{"formula": "adsorbed RuCl on Ru(0001) with preadsorbed O at 11.8 atoms/nm²", "case": "A = 1.02 nm²", "xc": "rev-vdW-DF2", "remark": "this method missed its lab check on clean surfaces", "formation energy with Ru(s), HCl(g) and H2(g) as reference states [eV]": 0.88, "adsorption energy relative to that on the clean surface (positive = destabilized) [eV]": 1.15}
{"formula": "CH2C(C)O/Mo(110) adsorption system", "xc": "r²SCAN+rVV10//rev-vdW-DF2", "remark": "the same calculation in rev-vdW-DF2 missed its lab check", "formation energy (gas-phase references: CH4, H2O, H2) [eV]": 2.40}